tetragonal Cu2 Ga1 Ni5 in I4/mmm, no. 139 was studied in DFT-r2SCAN, where its net magnetization equals 0.22 μB/atom.
orthorhombic Ni5 Sb1 in Cmme, no. 67 was studied in DFT-r2SCAN, where its net magnetization equals 0.00 μB/atom.
Within r2SCAN+U, cubic Ca1 K4 O12 Pu3 in Im-3m, no. 229 is found to have a net magnetization of 0.30 μB/atom.
Within r2SCAN+U, orthorhombic Bi1 Mg30 Ni1 O32 in Pmmm, no. 47 is found to have a net magnetization of 0.02 μB/atom.
orthorhombic Fe10 Hf1 La1 in Pmmm, no. 47 was studied in DFT-r2SCAN, where its net magnetization equals 1.97 μB/atom.
monoclinic Cd2 Co1 F8 Sr1 in P2/m, no. 10 was studied in r2SCAN+U, where its net magnetization equals 0.00 μB/atom.
Within r2SCAN+rVV10, monoclinic Br5 Np1 Tl1 in C2/c, no. 15 is found to have a net magnetization of 0.00 μB/atom.
orthorhombic B5 Be2 Gd1 O11 in Pna21, no. 33 was studied in DFT-r2SCAN, where its net magnetization equals 0.37 μB/atom.
Within r2SCAN+rVV10, Ba3MnAmS6 in R-3c is found to have a net magnetization of 0.91 μB/atom.
Within DFT-r2SCAN, tetragonal Al1 Co2 Si1 in P4/mmm, no. 123 is found to have a net magnetization of 0.31 μB/atom.
MnGe2Br6 in C2/m was studied in r2SCAN+U+rVV10, where its net magnetization equals 0.00 μB/atom.
Within r2SCAN+U, MnOF in Pm is found to have a net magnetization of 0.67 μB/atom.
monoclinic Am1 F7 Ta1 in P21/m, no. 11 was studied in DFT-r2SCAN, where its net magnetization equals 0.78 μB/atom.
Within DFT-r2SCAN, orthorhombic Y1 Zn1 in Cmcm, no. 63 is found to have a net magnetization of 0.18 μB/atom.
Within r2SCAN+U, orthorhombic O1 Ti1 in Pmm2, no. 25 is found to have a net magnetization of 0.00 μB/atom.
Within DFT-r2SCAN, SrCa2IrO6 in P21/c is found to have a net magnetization of 0.00 μB/atom.